r2SCAN-D4//ωB97X-D3(BJ) run on dissociative electron attachment to gas-phase BH(NH2)2 forming NH2⁻ and BH(NH2) (remark: not checked against measurements) finished: thermochemical threshold energy at 0 K = 4.68 eV
RPBE-D3//r2SCAN+rVV10 run on atomic N adsorbed on hydroxylated α-Al2O3(0001), with 15.3 bridging OH per nm², adsorbate surface density 0.73 × 10¹⁸ m⁻² (remark: not checked against measurements; at best metastable, as a reacted form is lower in r2SCAN+rVV10) finished: adsorption energy (negative if bound) = -0.13 eV, adsorption energy (against half a free N2 molecule) = 4.93 eV
r2SCAN+rVV10 run on anatase-type TiO2 containing 1 oxygen vacancy and 2 Ti-site Gd for every 16 formula units, stress-free P1 structure, lowest-energy arrangement identified, parent anatase axes, a ≤ b (remark: not checked against measurements; the anatase cell is probably only metastable; the cell is polar, so this may be a frozen ferroelectric's response; includes local shifts around the defects) finished: ionic polarization from formal charges = 6.4 μC/cm²
rev-vdW-DF2 run on surface reaction (CH3)3CN_ads → CH3C(CH2)(CH3)N_ads + H_ads on tetragonal MoSi2(110) terminated by both Mo and Si atoms (remark: not checked against measurements) finished: reaction energy (each species adsorbed separately) = 0.50 eV
transition-state theory on PBEsol with r2SCAN+rVV10's prefactor run on single Ru adatom on Cu(111) with 0.25 ML Zr substituted into the top layer (remark: not checked against measurements; the adatom is metastable, as it's lower once it enters or rearranges the surface; the added element's arrangement is assumed; the prefactor is assumed, and may be tenfold off) finished: rate per path of exchange with a surface atom (25 °C) = 7.8 s⁻¹, rate per path of exchange with a surface atom (100 °C) = 1500 s⁻¹, rate per path of exchange with a surface atom (250 °C) = 640000 s⁻¹, rate per path of exchange with a surface atom (400 °C) = 1.8e+07 s⁻¹
DFT (r2SCAN) run on O in bcc Mo at the Σ = 3 symmetric tilt boundary, GB plane (112), rotation axis [1-10], solute replacing Mo at 0.2 Å from the GB plane, coverage of 1 atom per 0.73 nm² (remark: this method missed its lab check; the solute relaxes over 1 Å off that site) finished: segregation energy from an interstitial site in bulk Mo (negative if bound) = -0.18 eV
ωB97M-V/SMD//B3LYP-D4 run on the aqueous cleavage of the Si-O bond of Si(OSiH3)3-OSiH3 (a cluster model of SiO2) by HF2⁻, 3 further explicit waters, etchant at 1 mol/L, associative path (remark: this method missed its lab check; the vibrations don't confirm a saddle) finished: Gibbs energy of the second transition state relative to the separated reactants (H transfer, 25 °C) = 41.5 kJ/mol
DFT (r2SCAN) run on R3m InGaZnO4 with Zr substituted for 6.25% of the Ga atoms (7.7×10²⁰ cm⁻³), crystal with separate Ga and Zn layers, neutral dopants in a periodic supercell, undoped r2SCAN lattice parameters, without SOC (remark: not checked against measurements) finished: dopant scattering potential for electrons (rms matrix element times cell volume, between states 0.60 Å⁻¹ apart and 1.09 eV from the band edge) = 38 eV Å³
DFT (PBEsol) run on Nb,N-codoped monoclinic ZrO2 (P21/c) with Nb on 3.12% of cation sites and N on 1.56% of anion sites, σ = 0, single SQS configuration, Zr31NbO63N (remark: not checked against measurements) finished: computed band gap (counting any defect levels) = 3.20 eV
DFT (r2SCAN) run on amorphous 3:1:2 indium-gallium-zinc oxide, O atom (bonded to 3 In; 3.26 Å from the defect) at an O vacancy (charge 0; the missing O was bonded to 2 In, 1 Ga and 1 Zn; nearest metals In at 1.5 Å, In at 1.7 Å, Ga at 2.3 Å, Zn at 2.9 Å and Ga at 3.4 Å) (remark: not checked against measurements; a learned potential made the glass; includes a lasting rearrangement of the glass; with the core hole its sign may differ) finished: initial-state O 1s binding-energy shift (relative to its element's mean in the defect-free film) = -0.98 eV, initial-state O 1s binding-energy shift (relative to the same atom without the defect) = -0.11 eV
optB88-vdW//rev-vdW-DF2 run on CH4* on Si-terminated CoSi2(111) (remark: the same calculation in rev-vdW-DF2 missed its lab check on binding energies) finished: harmonic free energy of adsorption at 10 Pa (200 °C) = 0.60 eV, harmonic free energy of adsorption at 10 Pa (300 °C) = 0.74 eV, harmonic free energy of adsorption at 10 Pa (400 °C) = 0.88 eV
r2SCAN+rVV10 run on initially unpassivated aluminum (111) surface with chlorine adsorbed to an areal density of 3.6 atoms/nm², cell area 0.83 nm² (remark: a rebuilt layer, which a real surface needn't reach; from a provisional projection) finished: mean ICOHP of the intact back bonds to Al before the modification (lifted surface Al bonded to 3 Cl of the added atoms) = -2.21 eV, mean ICOHP of the intact back bonds to Al after the modification (lifted surface Al bonded to 3 Cl of the added atoms) = -2.63 eV
rev-vdW-DF2 run on α-cristobalite SiO2(101) with a single-silanol density of 4.9 nm⁻², band of the O-H stretch of weakly hydrogen-bonded OH bonded to Si (2 modes per cell) at the reacting site after the step O-H* + SiPh(OMe)3 → O-SiPh(OMe)2* + MeOH, simulation cell of 1.6 nm² (remark: such values missed their lab check in r2SCAN+rVV10; the product may have lower forms) finished: harmonic wavenumber (intensity-weighted mean) = 3589 cm-1
DFT (r2SCAN) run on hexagonal Ti2AlN in P6_3/mmc, Co_{N} finished: Bader charge of Co = -1.78 e, magnetic moment of Co = 0.26 μB, relaxation volume = 16.1 Å³, shortest Co-Ti distance = 2.20 Å
rev-vdW-DF2 run on (100)-oriented tetragonal Mo5Si3 surface in I4/mcm, outer planes as cut: Si2/Mo2/Mo2Si2/Mo2 at depths of 0.0/0.9/1.6/2.4 Å, axes: 9.7 × 9.7 × 4.9 Å (remark: not checked against measurements) finished: surface energy (at mid-range chemical potentials) = 2.40 J/m², surface energy (Si-poor limit) = 2.44 J/m², surface energy (Si-rich limit) = 2.37 J/m²
LAK on r2SCAN geometries run on amorphous In-Ga-Zn oxide (In:Ga:Zn = 1:1:2), O atom (bonded to 1 In and 3 Zn; 3.49 Å from the defect) at an O vacancy holding one H (charge -1; as H on metal; the missing O was bonded to 1 Ga and 2 Zn; nearest metals Zn at 1.6 Å, Zn at 1.9 Å, Ga at 2.0 Å, Zn at 2.9 Å and Ga at 3.3 Å) (remark: such values missed their lab check; a learned potential made the glass; it may ionize in a larger cell; metals trap two of the electrons, and in HSE06 such forms are almost never as stable as charge +1) finished: quadrupole coupling C_Q of ¹⁷O = -2.86 MHz